tetragonal MoWIr2Rh6Ni6 [I-42m] / hybrid DFT (HSE06) (remark: doubtful: the cell isn't fully relaxed) / volume: 13.1 Å³/atom